DFT results

At the DFT-r2SCAN level, niobium replacing zirconium (next to 3 C and 3 N) in trigonal ScZr2CN2 [P3m1] (doped with 25% niobium) shows a DOS near EF (about ±0.4 eV) of 0.232 states/eV per atom.